Calculated properties

| Compound | Space group | Theory | Remark | Transverse speed of sound in a polycrystal [km/s] | Elastic Debye temperature [K] |
|---|---|---|---|---|---|
| Ga3AlV8 | Immm, no. 71 | PET-MAD-S 1.6 (machine-learned potential) | - | 3.085 | 428.8 |
| In2Au3Ag3 | C2, no. 5 | MACE-MPA-0 (machine-learned potential) | - | 1.175 | 148.7 |
| Ga2In6Te6SeS | P1, no. 1 | PET-MAD-S 1.6 (machine-learned potential) | - | 1.631 | 179.5 |
| Tl2Li3Br5 | C2/m, no. 12 | DFT (PBEsol) | - | 1.274 | 142.2 |
| GaInMn2La6S14 | P3, no. 143 | MACE-MPA-0 (machine-learned potential) | not the ground state | 2.276 | 262.8 |
| LaCaSr2Te4 | P2/m, no. 10 | DFT (PBEsol) | - | 2.127 | 218.0 |
| Y6Rh4Zn3Au3 | Amm2 | PET-OMAD-S (machine-learned potential) | - | 1.960 | 241.9 |
| Ni8Pd2Co4FeMn | Fmmm, no. 69 | MACE-MPA-0 (machine-learned potential) | - | 3.226 | 470.9 |
| TiCo3Al2 | P4/mmm | DFT (PBEsol) | - | 3.664 | 534.7 |
| Al3Fe6ZrHf2 | Immm, no. 71 | MACE-MPA-0 (machine-learned potential) | - | 3.269 | 450.1 |
| Al4Mo3Nb | I4mm, no. 107 | SevenNet-l3i5 (machine-learned potential) | - | 2.574 | 344.9 |
| W2AlGe3 | Amm2 | PET-OMAD-S (machine-learned potential) | - | 3.314 | 443.7 |